First-principles data

- α-cristobalite SiO2(101) with 4.9 single silanols per nm², band of the O-H stretch of OH bonded to Hf (the highest in wavenumber of 3 such; one mode per cell) at the reacting site before the step Hf-O-H* + ZrCl4 → Hf-O-ZrCl3* + HCl (earlier: HfCl4 binds at O-H and loses Cl as HCl, then H2O replaces the grafted group's Cl with OH, releasing HCl (three times)), 1.6 nm² cell: DFT (PBEsol) (remark: such values missed their lab check in r2SCAN+rVV10) harmonic wavenumber 3828 cm-1
- Ce-doped polar orthorhombic Hf₀.₅Zr₀.₅O₂ (Pca2₁) with Ce on 6.25% of cation sites, (001) epitaxial film, biaxial strain of +2%, alloy modelled by one Hf₁₅Zr₁₅Ce₂O₆₄ SQS, spatially uniform switching by oxygen transit through the metal planes, via Pbcm: DFT-LDA (remark: not checked against measurements) switching barrier 142.3 meV per formula unit, energy of the reversed state relative to the start, with the dopants left in place 0.1 meV per formula unit, spontaneous polarization (half the charge switched along c) 69.7 μC/cm²
- distorted form of the adsorbate-free c-TaN(100) surface, C atom (in C3H9Si; bonded to 3 H and Si; C-Si 1.89 Å; one of 2 alike) of reacted SiMe3Cl (split into C3H9Si (on Ta) and Cl (on Ta)), θ = 0.65 nm⁻²: PBEsol ΔSCF on r²SCAN+rVV10 geometries (remark: its lab check passed, but had no case like this; the thin slab distorts; the surface is metastable, as it has a lower form; the slab is probably too thin, so it may be 0.4 eV off; other products may be lower) core-level C 1s binding energy (from the Fermi level, calibrated to one measured line) 284.04 eV
- O at the Σ5 (310)[001] symmetric tilt grain boundary in fcc Cu, interstitial, 4.95 solute atoms per nm²: r²SCAN + Landauer transport (remark: this method missed its lab check on pure metals' clean boundaries) specific resistance added to the clean boundary's 0.766 fΩ m², specific resistance 0.919 fΩ m², mean electron reflection probability 51.3 %, Landauer conductance per area 0.5577 ×10¹⁵ S/m²
- W_3 cluster on fluorinated α-Al₂O₃(0001) (15.3 bridging F/nm²), lowest in energy among the heaped or upright isomers: r²SCAN+rVV10 shortest W-W distance within the cluster 2.24 Å, shortest distance to a surface F atom 2.56 Å, net Bader charge on the cluster 0.09 e, net Hirshfeld spin moment on the cluster 0.1 μB, adhesion energy against the free cluster frozen in this shape (positive if bound) 0.43 eV
- cubic boron monoarsenide in F4̄3m, Zr on the B site, charge state +1, Zr relaxed off-center: DFT (PBEsol) (remark: from a small supercell, whose images affect the defect strongly) on-site force constant of Zr (softest direction) 7.5 eV/Å², on-site force constant of Zr (intermediate direction) 24.5 eV/Å², on-site force constant of Zr (stiffest direction) 24.5 eV/Å²
- CH₂N surface species on a NiSi₂(111) slab with silicon termination: RPBE//rev-vdW-DF2 (remark: the same calculation in rev-vdW-DF2 missed its lab check) formation energy (against CH4(g), NH3(g) and H2(g)) 2.04 eV
- isolated neutral Ti–Hf atom pair, lowest-energy state found, μ > 0 for Hf(δ+) polarity: scalar-relativistic r²SCAN dipole moment (0.3 Å apart) -1.85 D, dipole moment (0.35 Å apart) 0.78 D, dipole moment (0.4 Å apart) 1.14 D, dipole moment (0.45 Å apart) 0.81 D, dipole moment (0.5 Å apart) 0.60 D, dipole moment (0.6 Å apart) 0.40 D